Simulation summary

At the rev-vdW-DF2 level, a neutral Hf monovacancy (14-fold site) in Hf5Fe2Au in I4/mcm (32-atom supercell, elemental reference states) (remark: doubtful: it includes the strain energy of another functional's geometry) shows an E_form of 2.26 eV.
At the DFT-PBEsol level, Cd2ZnWO6 (010) in P21/c (film thickness 5.5 Å) shows a conduction band minimum below the vacuum level of 4.33 eV.
At the DFT (r2SCAN) level, a Ni-for-Mn substitution in namansilite (NaMnSi2O6) (substituted fraction x = 1/4) shows a total spin magnetic moment of the cell of 13 μ_B and a highest spin magnetic moment among all atomic sites of 3.396 μ_B.
According to hybrid DFT (HSE06), neutral antisite In on the Bi sublattice in Au3InSnBi in R3 (24-atom supercell, elemental reference states) (remark: doubtful: it includes the strain energy of another functional's geometry) has an E_form of -0.25 eV.
According to DFT (r2SCAN), a neutral Ti-on-Ir antisite in TiIrSi in P31m (27-atom cell) (remark: doubtful: the average over energy may be far from the value at the Fermi level itself, and can even change the other way) has a DOS within ~0.4 eV of E_F of 0.548 states/eV per atom.
According to DFT (LDA), Y2S2Se in Immm (remark: without LO-TO splitting) has a highest phonon wavenumber at q = 0 (without LO–TO splitting) of 317 1/cm.
According to hybrid DFT (HSE06), YbNi4P2 in P42/mnm has a DOS within ~0.4 eV of E_F of 0.512 states/eV per atom.
According to DFT (LDA), NpTe in Fm-3m has a net spin moment of 2.19 Bohr magnetons per atom.
According to r2SCAN+rVV10, magnesium metavanadate (001) in C2/c (film thickness 5.4 Å) has a calculated electronic band gap of 3.08 eV.
At the TASK level, a Mn-for-Ir substitution in NaPbIrH6 in F-43m (substituted fraction x = 1/4) shows a total spin magnetic moment of the cell of 2 μ_B and a highest spin magnetic moment among all atomic sites of 2.417 μ_B.
At the HLE16 level, a neutral Ag monovacancy in Rb2AgAuH6 in I4/mmm (calculated in a cell of 40 atoms) shows a total spin magnetic moment of the cell of 1 μ_B and a highest spin magnetic moment among all atomic sites of 0.122 μ_B.
According to r2SCAN-L, a neutral Pt-on-Rh antisite in Mo2RhPt in P4/mmm (32-atom cell, from the pure elements) (remark: doubtful: it includes the strain energy of another functional's geometry) has an E_form of 0.00 eV.
At the SevenNet-l3i5+D3(BJ) (machine-learned potential) level, SnGe3Se8 in C2 (remark: doubtful: it relaxed to a cell whose proportions differ from the given one's by over 8%) shows a formation energy per atom of -0.25 eV per atom.
At the DFT-PBEsol level, a neutral Mn vacancy (site 2 of 2) in Mn4FeAl5 in P4/mmm (40-atom cell) (remark: doubtful) shows a DOS within ~0.4 eV of E_F of 0.771 states/eV per atom, a spin polarization near the Fermi level of -14.25 %, a total spin magnetic moment of the cell of 30.94 μ_B and a highest spin magnetic moment among all atomic sites of 2.358 μ_B.
According to SevenNet-l3i5 (machine-learned potential), Mn3Fe4 in I4mm has a polycrystalline shear modulus in the Voigt-Reuss-Hill approximation of 88.50 GPa, a Hill-averaged Young's modulus of 243.1 GPa, a C11 of 485.1 GPa, a C12 of 168.5 GPa, a C13 of 289.2 GPa and a C33 of 435.5 GPa.
According to hybrid DFT (HSE06), BeZnSn2As4 (100) in I-4 (film thickness 8.6 Å) has a surface energy of 0.85 J m⁻².